1. Ca3Bi2Se6 in R-3m, rhombohedral: rVV10 lowest q = 0 optical phonon frequency ν_opt (minus sign if imaginary) 24.72 cm-1
2. ZrCu2Si2 in Fmmm, orthorhombic: DFT-HSE06 D(E) averaged from about 0.4 eV below to about 0.4 eV above EF 0.200 states/eV per atom
3. Sr2NbO4 in I4/mmm, tetragonal, +2% uniaxial strain along [110], other dimensions held: DFT-r2SCAN lowest q = 0 optical phonon frequency ν_opt (minus sign if imaginary) 78.30 cm-1
4. Y3BiO2S4 in Cm, monoclinic: r2SCAN+D3(BJ) (remark: doubtful: it includes the strain energy of another functional's geometry) ΔEf -2.44 eV per atom